compound & case & method & remark & k$_t$^2 [%] \\
\hline
wurtzite-type AlN with gallium substituted on 4.17% and gadolinium on 4.17% of the cation sites & no applied stress, one SQS realization with cell contents Al$_{44}$Ga$_2$Gd$_2$N$_{48}$ & DFT-HSE06 & the same calculation in r2SCAN+rVV10 missed its lab check & 7.1 \\
wurtzite-type GaN with lithium substituted on 16.7% and tantalum on 16.7% of the cation sites & no applied stress, one SQS realization with cell contents Ga$_{32}$Li$_8$Ta$_8$N$_{48}$ & DFT-PBEsol & not checked against measurements; the gap is narrow, which makes responses unsure; functionals disagree widely & 4.0 \\